DFT results

1. H_i point defect near the interface of a-La₂O₃ on a-HfO₂, on the a-La₂O₃ side, 6.3 Å from interface 2, bonds: 1 O at charge +1, 4 La at charge -1: TASK (remark: one site in one model; its depth differs with its charge; the same calculation in HSE06 missed its lab check) defect level (+1/-1) above E_V of a-La₂O₃ 2.44 eV
2. interstitial H near the interface of amorphous La2O3 on amorphous SiO2, 3.5 Å into the amorphous SiO2 from interface 2, bonded to 1 O at charge +1, bonded to 1 Si at charge -1: r2SCAN (remark: one site in one model; one charge is only metastable; not converged with the cell's size; its depth differs with its charge; the same calculation in HSE06 missed its lab check) defect level (+1/0) above E_V of a-La₂O₃ 4.46 eV